Simulation summary

Calculations on NaTiSbO5 (Cc) with DFT-r2SCAN yield a formation energy per atom of -2.20 eV/atom. With DFT-r2SCAN, we obtain for LuPdAgSn (F-43m) a formation energy per atom of -0.60 eV/atom. Calculations on Cs2K2ZnSb2 (R-3m) with r2SCAN+rVV10 yield a formation energy per atom of -0.55 eV/atom. Calculations on Rb2(N3)Cl (C2/m) with r2SCAN+rVV10 yield a formation energy per atom of -0.89 eV/atom. Calculations on LiYb2Pt2 (Immm) with DFT-r2SCAN yield a formation energy per atom of -1.01 eV/atom. Calculations on alpha-K2Te2 with r2SCAN+rVV10 yield a formation energy per atom of -0.99 eV/atom. With r2SCAN+rVV10, we obtain for CsInGeTe4 (P2) a formation energy per atom of -0.46 eV/atom. With DFT-r2SCAN, we obtain for Li2RuZn (Pmmm) a formation energy per atom of 0.01 eV/atom. With rev-vdW-DF2, we obtain for ordered LiMg0.5Cd0.5Sb (I-42d) a formation energy per atom of -0.49 eV/atom. With DFT-r2SCAN, we obtain for Dy2Pd3PbBi (R3m) a formation energy per atom of -0.85 eV/atom. With DFT-HSE06, we obtain for Be4P2Te (I-4m2) a formation energy per atom of -0.33 eV/atom. Calculations on LiWIr2 (R3m) with DFT-r2SCAN yield a formation energy per atom of -0.17 eV/atom.